First-principles data

crystal	symmetry	functional	result
Hf2TiO6	P4_2/mnm	HSE06	magnetic moment 0.00 Bohr magnetons per atom
Y2AuTe	Cmcm	r2SCAN+rVV10	magnetic moment 0.00 Bohr magnetons per atom
AgAlSeS	Cc	r2SCAN+rVV10	phonon thermal conductivity κph in the direction where it is highest, from the Boltzmann equation with r2SCAN at 300 K 0.85 W/m·K
double perovskite Sr2MgUO6	-	r2SCAN	modulus of rigidity 58 GPa; modulus of elasticity 149 GPa
CuAl3As2Se2	P-4m2	Boltzmann equation in the hybrid HSE06	proportion of lattice thermal conductivity due to interband phonon tunnelling at 300 K (Boltzmann transport, HSE06) 0.86 %; HSE06 Boltzmann-transport lattice thermal conductivity anisotropy (highest/lowest direction) at 300 K 2.21; phonon thermal conductivity κph in the direction where it is lowest, from the Boltzmann equation with HSE06 at 300 K 5.21 W/m·K; mean relative phonon linewidth at 300 K (BTE, HSE06) 1.16 %; orientationally averaged κph at T = 300 K from the BTE with HSE06 force constants 9.42 W/m·K; directionally averaged HSE06 κL at 300 K with 20 nm grains 2.64 W/m·K
SmThN2	R-3m	r2SCAN	B0 168 GPa
TbS2	P21/c	r2SCAN+rVV10	average volume per atom 20.0 Å^3/atom
CaFe2O4-type NaRh2O4	-	r2SCAN	formation energy from the elements -1.21 eV/atom
CsNbWO6	Ima2	r2SCAN, at 0 K, by one route	spontaneous polarization 37.9 μC cm⁻²
Cs2Te3	Cmc2_1	G0W0 with spin-orbit coupling	calculated band gap 1.57 eV
ordered Hf0.5Ti0.5O2	P-1	Boltzmann equation in r2SCAN	coherence fraction κC/(κP + κC) at 300 K from r2SCAN BTE calculations 8.00 %; lattice thermal conductivity anisotropy ratio κ_max/κ_min at 300 K (BTE, r2SCAN) 1.57; lattice thermal conductivity along the least conductive direction at 300 K (r2SCAN) 3.97 W/m·K; average phonon broadening relative to mode frequency at 300 K from the BTE with the r2SCAN functional 2.30 %; directionally averaged lattice thermal conductivity κL at 300 K from the r2SCAN phonon BTE 5.40 W/m·K
LiNbO3-type ZnTiO3	R3c	Boltzmann equation in r2SCAN	coherence fraction κC/(κP + κC) at 300 K from r2SCAN BTE calculations 11.27 %; lattice thermal conductivity anisotropy ratio κ_max/κ_min at 300 K (BTE, r2SCAN) 1.11; minimum over directions of the lattice thermal conductivity κl at 300 K from r2SCAN Boltzmann transport 5.09 W/m·K; average phonon broadening relative to mode frequency at 300 K from the BTE with the r2SCAN functional 3.35 %; r2SCAN direction-averaged lattice thermal conductivity κL at 300 K 5.27 W/m·K
Ca3Al2P4	C2/c	time-dependent r2SCAN	position of the main maximum of −Im(1/ε) in TD-DFT 15.8 eV
Be2Si2Sb3P	C2	r2SCAN	κL along a at 300 K (BTE, r2SCAN) 50.12 W/m·K; component of the lattice thermal conductivity tensor along b at 300 K (DFT-r2SCAN, BTE) 52.67 W/m·K; c-axis lattice thermal conductivity at 300 K from the Boltzmann transport equation with r2SCAN 56.97 W/m·K; mean free path above which phonons carry half of the heat at 300 K (Boltzmann transport, r²SCAN) 523.6 nm; r2SCAN-BTE orientationally averaged lattice thermal conductivity at 300 K in the isotopically pure limit 55.97 W/m·K; proportion of the scattering of heat-conducting phonons due to four-phonon processes at 300 K with the r²SCAN meta-GGA 8.74 %
Na3NiO3	P-1	r2SCAN+U	formation energy from the elements -1.37 eV/atom
Fe3Zn5	Cmmm	PBEsol	average current spin polarisation with electron–phonon scattering alone 72 %; largest phonon-limited transport spin polarisation along any direction 83 %; absolute value of the average spin polarisation of the phonon-limited current 72 %; phonon-limited resistivity along the most conductive direction at 300 K 6.57 μΩ-cm